Crystal	Space group	Case	Functional	Remark	Result
Al3Ru2	I4/mmm, No. 139	P_i defect, most favorable position, P surrounded by 2 Al and 4 Ru atoms	r2SCAN meta-GGA	rough, from a coarse k-mesh	relaxation volume 21.6 Å³
amorphous In-Ga-Zn oxide (In:Ga:Zn = 2:1:3)	-	O atom (bonded to 1 In and 2 Zn; 3.13 Å from the defect) at interstitial H (charge +1; as a hydroxyl; nearest metals In at 2.5 Å, Zn at 2.6 Å, In at 2.6 Å, Zn at 2.7 Å and Zn at 2.8 Å)	HSE06 on r²SCAN geometries	such values missed their lab check; a learned potential made the glass	quadrupole coupling C_Q of ¹⁷O 4.19 MHz
(Bi, Na) co-doped SrHfO3 perovskite (1 Bi and 1 Na on Sr sites per 8 f.u.)	-	lowest-energy config. found, stress = 0, SG P1, pseudocubic a ≤ b ≤ c	PBEsol on r²SCAN+rVV10 geometries	not checked against measurements; functionals give different space groups	mean Born effective charge of Na along a 1.27 e; mean Born effective charge of Na along b 1.16 e; mean Born effective charge of Na along c 1.18 e; mean Born effective charge of Hf along a 5.74 e; mean Born effective charge of Hf along b 5.65 e; mean Born effective charge of Hf along c 5.62 e
bare NiAl(110)	-	C atom (bonded to 2 C and O) of intact adsorbed phenol, coverage 1.08 per nm²	r²SCAN+rVV10	-	bond length C-C 1.39 Å; bond length C-O 1.40 Å; height above the adsorbate-free surface's top heavy atom 2.9 Å